First-principles data

Q: What does DFT (PBEsol) give for AlCa2Ge [Cmcm, #63]?
A: The elastic-constant Debye temperature T_D is 361.9 K.

Q: What does DFT (PBEsol) give for N2TaTi [Pmma, #51]?
A: The elastic-constant Debye temperature T_D is 691.1 K.

Q: What does DFT (PBEsol) give for GaAl3N4 [I-42m]?
A: The elastic-constant Debye temperature T_D is 806.1 K.

Q: What does DFT (PBEsol) give for AlIr2Zn [P4/mmm, #123]?
A: The elastic-constant Debye temperature T_D is 395.9 K.

Task: estimate the HISS result for Mg2Y [P6/mmm, #191].
Answer: elastic-constant Debye temperature T_D 356.7 K

Q: What does SevenNet-0+D3(BJ) (machine-learned potential) give for ScNbO4 [P21/c]?
A: The elastic-constant Debye temperature T_D is 594.8 K.

Task: estimate the DFT (r2SCAN) result for CaLaPTe [R3m, #160].
Answer: elastic-constant Debye temperature T_D 285.7 K

Q: What does DFT (PBEsol) give for BeCdZn2Te4 [R3m]?
A: The elastic-constant Debye temperature T_D is 217.3 K.

Q: What does hybrid DFT (HSE06) give for CuInTi [P6_3/mmc, #194]?
A: The elastic-constant Debye temperature T_D is 363.6 K.

Task: estimate the MACE-MPA-0 (machine-learned potential) result for N4O2Ti3Zr [Cm, #8].
Answer: elastic-constant Debye temperature T_D 604.3 K

Q: What does DFT (LDA) give for RhW [P4/mmm, #123]?
A: The elastic-constant Debye temperature T_D is 448.4 K.

Q: What does HISS+SOC give for AgCu [P4/mmm, #123]?
A: The elastic-constant Debye temperature T_D is 267.0 K.

Q: What does hybrid DFT (HSE06) give for At2Cs2KNaO [Immm, #71]?
A: The elastic-constant Debye temperature T_D is 94.90 K.

Task: estimate the DFT (PBEsol) result for CHfNZr [P4/mmm, #123].
Answer: elastic-constant Debye temperature T_D 627.1 K

Task: estimate the SevenNet-l3i5 (machine-learned potential) result for MnBeGeSiAs4 [I-4].
Answer: elastic-constant Debye temperature T_D 270.3 K

Task: estimate the PET-OMat-S (machine-learned potential) result for CGe7 [Pmm2].
Answer: elastic-constant Debye temperature T_D 366.9 K

Task: estimate the DFT (r2SCAN) result for Ge2PbS6 [Fdd2, #43].
Answer: elastic-constant Debye temperature T_D 166.2 K

Q: What does BLYP give for magnesium indium telluride (MgIn2Te4) [P-42m, #111]?
A: The elastic-constant Debye temperature T_D is 156.5 K.

Task: estimate the DFT (PBEsol) result for AuPd2Pt [P4/mmm, #123].
Answer: elastic-constant Debye temperature T_D 246.4 K

Q: What does MACE-MPA-0+D3(BJ) (machine-learned potential) give for Al3GeO8Sc [Cm, #8]?
A: The elastic-constant Debye temperature T_D is 699.7 K.

Q: What does DFT (PBEsol) give for MoNbV [P3m1, #156]?
A: The elastic-constant Debye temperature T_D is 362.0 K.

Q: What does DFT (LDA) give for Ba2SnPbO6 [Fm-3m]?
A: The elastic-constant Debye temperature T_D is 455.5 K.

Q: What does SevenNet-0 (machine-learned potential) give for BaPtSnSi2 [I4mm]?
A: The elastic-constant Debye temperature T_D is 183.1 K.

Task: estimate the DFT (PBEsol) result for KRbNaInF6 [F-43m].
Answer: elastic-constant Debye temperature T_D 317.3 K